Within r²SCAN with HSE06 band edges, V_O in Na2O9P2U (Pna2_1) (site 4a at 0.22 0.53 0.25) (remark: further charges may be stable) is found to have a zero-phonon line energy E_ZPL for capture of a hole by the defect with charge 0 of 2.95 eV, a relaxation energy for hole capture in charge state 0 of 0.56 eV, a mean phonon energy ħω for hole capture at q = 0 of 101 meV, a classical activation energy for non-radiative capture of a hole by the defect with charge 0 of 2.51 eV, a PL peak position for radiative hole capture by the 0 charge state of 2.38 eV and an emission bandwidth at room temperature for hole capture by a center of charge 0 of 0.57 eV.
Mn on Hf's site in monoclinic HfO2 (P21/c) was studied in HSE06, where its zero-phonon line energy E_ZPL for capture of an electron by the defect with charge -1 equals 3.06 eV, its relaxation energy for electron capture in charge state -1 equals 1.57 eV, its mean phonon energy Eph for capture of an electron by the -1 charge state equals 72 meV, its lower limit of the Huang-Rhys parameter for electron capture at q = -1 equals 21.9, its classical nonradiative multiphonon (NMP) barrier for electron capture in charge state -1 equals 0.36 eV and its vertical emission energy for radiative electron capture by the -1 state equals 1.50 eV.
F_S in GaLaOS2 (Pbcm) (site 4d at 0.34 0.51 0.25) was studied in r²SCAN with HSE06 band edges, where its zero-phonon line energy E_ZPL for capture of a hole by the defect with charge -1 equals 1.87 eV, its relaxation energy for hole capture in charge state -1 equals 0.96 eV, its mean phonon energy ħω for hole capture at q = -1 equals 35 meV, its lower limit of the Huang-Rhys parameter for hole capture at q = -1 equals 27.6, its classical activation energy for non-radiative capture of a hole by the defect with charge -1 equals 0.22 eV and its PL peak position for radiative hole capture by the -1 charge state equals 0.91 eV.
S_N in scandium carbodiimide (Sc2(CN2)3) (R-3c) was studied in r²SCAN with HSE06 band edges, where its zero-phonon line energy E_ZPL for capture of a hole by the defect with charge -1 equals 3.06 eV, its relaxation energy for hole capture in charge state -1 equals 1.12 eV, its mean phonon energy ħω for hole capture at q = -1 equals 86 meV, its lower limit of the Huang-Rhys parameter for hole capture at q = -1 equals 13.0, its classical activation energy for non-radiative capture of a hole by the defect with charge -1 equals 0.84 eV and its PL peak position for radiative hole capture by the -1 charge state equals 1.94 eV.